First-principles data

| crystal | case | theory | remark | result |
|---|---|---|---|---|
| tantalum impurity at the CSL Σ3 (111)[1-10] symmetric tilt boundary in face-centred cubic copper | one solute atom per 0.66 nm² | DFT (r2SCAN) | not checked against measurements | energy change on moving the solute from a substitutional site in bulk Cu to its most stable site on either fracture surface -0.03 eV |
| hydroxylated m-ZrO2(-111) slab with 4.5 bridge-bonded OH per nm² of surface | surface Zr atom (bonded to 7 O and H, and to Si of the adsorbate; 1.2 Å below the adsorbate-free surface's top heavy atom) beside reacted SiH2I2 (split into SiH2 (on O and Zr), I (on Zr) and I (with no bond to the surface)), coverage 0.75 per nm² | PBEsol ΔSCF on r²SCAN+rVV10 geometries | its lab check passed, but had no case like this; its calibration, in a metal, may not carry over; other products may be lower; less sure, as electrons probably drifted into a level that the hole pulls down; less sure for a transition metal in a compound | E_B(Zr 3d5/2) (adsorbate-free surface E_vac = 0, calibrated to one experimental line) 186.01 eV |